[r2SCAN] Ni2BiS (P-6m2): volume = 16 Å³ per atom
[r2SCAN] Li4Cu3Ni3Te2O16 (C2, #5): volume = 10 Å³ per atom